Task: estimate the the Boltzmann equation for a metal (on r²SCAN's electron-phonon coupling, with PBEsol's spin-orbit correction) result for rock-salt BiSc.
Answer: electron mean free path λ at 300 K (r2SCAN, with any SOC correction) 21.1 nm, phonon-limited electrical resistivity at 300 K 24.52 μΩ-cm, Drude relaxation time at 300 K (r2SCAN, with any spin-orbit correction) 34.5 fs, ratio of worst-direction to best-direction resistivity in r2SCAN, after any SOC correction 1.00 and r2SCAN electron-phonon resistivity at 300 K in the lowest-resistivity direction, including any SOC correction 24.52 μΩ-cm

Task: estimate the phonons alone in r²SCAN, at 300 K result for Ga2Ti5N3 in R-3m.
Answer: electron mean free path λ at 300 K (r2SCAN, with any SOC correction) 3.6 nm and phonon-limited electrical resistivity at 300 K (r2SCAN, including any spin-orbit correction) 57.27 μΩ-cm

Q: What does phonons alone in r²SCAN, at 300 K give for BeNZr3 in Cmcm?
A: The electron mean free path λ at 300 K (r2SCAN, with any SOC correction) is 2.8 nm and the phonon-limited electrical resistivity at 300 K (r2SCAN, including any spin-orbit correction) is 65.76 μΩ-cm.

Q: What does the Boltzmann equation for a metal (on r²SCAN's electron-phonon coupling, with PBEsol's spin-orbit correction) give for CGaHf2 in P63/mmc?
A: The electron mean free path λ at 300 K (r2SCAN, with any SOC correction) is 9.9 nm, the phonon-limited electrical resistivity at 300 K is 19.63 μΩ-cm, the line resistivity at 8 nm linewidth and 300 K (square cross-section, r2SCAN with any spin-orbit coupling correction) is 25.0 μΩ-cm, the Drude relaxation time at 300 K (r2SCAN, with any spin-orbit correction) is 14.2 fs, the ratio of worst-direction to best-direction resistivity in r2SCAN, after any SOC correction is 6.03 and the r2SCAN electron-phonon resistivity at 300 K in the lowest-resistivity direction, including any SOC correction is 14.17 μΩ-cm.

Task: estimate the phonons alone in r²SCAN, at 300 K result for Al7GeSr2 in P4mm.
Answer: electron mean free path λ at 300 K (r2SCAN, with any SOC correction) 7.3 nm and phonon-limited electrical resistivity at 300 K 26.56 μΩ-cm

Task: estimate the phonons alone in r²SCAN, at 300 K result for MgRu2Si2 in I4/mmm.
Answer: electron mean free path λ at 300 K (r2SCAN, with any SOC correction) 23.9 nm and phonon-limited electrical resistivity at 300 K (r2SCAN, including any spin-orbit correction) 14.47 μΩ-cm

Q: What does phonons alone in r²SCAN, at 300 K give for AgLi3Mg8 in C2/m?
A: The electron mean free path λ at 300 K (r2SCAN, with any SOC correction) is 23.3 nm and the phonon-limited electrical resistivity at 300 K (r2SCAN, including any spin-orbit correction) is 5.65 μΩ-cm.

Q: What does phonons alone in r²SCAN, at 300 K give for Zr2CN in R-3m?
A: The electron mean free path λ at 300 K (r2SCAN, with any SOC correction) is 8.7 nm and the phonon-limited electrical resistivity at 300 K (r2SCAN, including any spin-orbit correction) is 12.76 μΩ-cm.

Q: What does phonons alone in r²SCAN, at 300 K give for YRhGa in Pnma?
A: The electron mean free path λ at 300 K (r2SCAN, with any SOC correction) is 3.7 nm and the phonon-limited electrical resistivity at 300 K (r2SCAN, including any spin-orbit correction) is 47.94 μΩ-cm.

Task: estimate the the Boltzmann equation for a metal (on r²SCAN's electron-phonon coupling, with PBEsol's spin-orbit correction) result for Zr6CoSb2 in P-62m.
Answer: electron mean free path λ at 300 K (r2SCAN, with any SOC correction) 3.3 nm, phonon-limited electrical resistivity at 300 K (r2SCAN, including any spin-orbit correction) 58.80 μΩ-cm, line resistivity at 8 nm linewidth and 300 K (square cross-section, r2SCAN with any spin-orbit coupling correction) 31.2 μΩ-cm, electron mean free time in the Drude model at 300 K 8.18 fs, ratio of worst-direction to best-direction resistivity in r2SCAN, after any SOC correction 5.10 and r2SCAN electron-phonon resistivity at 300 K in the lowest-resistivity direction, including any SOC correction 27.28 μΩ-cm

Task: estimate the phonons alone in r²SCAN, at 300 K result for Pr3Ni4Ge4 in Immm.
Answer: electron mean free path λ at 300 K (r2SCAN, with any SOC correction) 3.3 nm and phonon-limited electrical resistivity at 300 K (r2SCAN, including any spin-orbit correction) 54.78 μΩ-cm

Q: What does the Boltzmann equation for a metal (on r²SCAN's electron-phonon coupling, with PBEsol's spin-orbit correction) give for TaBe2B2 in I4/mmm?
A: The electron mean free path λ at 300 K (r2SCAN, with any SOC correction) is 7.9 nm, the phonon-limited electrical resistivity at 300 K (r2SCAN, including any spin-orbit correction) is 10.65 μΩ-cm, the line resistivity at 8 nm linewidth and 300 K (square cross-section, r2SCAN with any spin-orbit coupling correction) is 19.5 μΩ-cm, the Drude relaxation time at 300 K (r2SCAN, with any spin-orbit correction) is 9.0 fs, the resistivity anisotropy ρ_max/ρ_min is 1.11 and the intrinsic (phonon-limited) resistivity along the easy transport direction at 300 K is 9.92 μΩ-cm.